We ran RPBE//rev-vdW-DF2 on the elementary step CH<sub>2</sub>* + O* → CH* + OH* on Ru(10-15) (remark: not checked against measurements) and found that its ΔE<sub>r</sub> (each adsorbed species calculated separately) is -0.17 eV.
We ran r2SCAN+rVV10//rev-vdW-DF2 on the surface reaction CCHCHCCHCC_ads → CHCCHCC_ads + CHC_ads over Mo(110) (remark: not checked against measurements) and found that its ΔE<sub>r</sub> (each adsorbed species calculated separately) is -0.67 eV.